[B3LYP-D4/C-PCM with no outer waters] aqueous species FeCl(H₂O)₅²⁺, octahedral, sextet: bond distance between Fe and Cl = 2.225 Å, length of the shortest Fe–OH₂ bond = 2.075 Å, length of the longest iron–water bond = 2.118 Å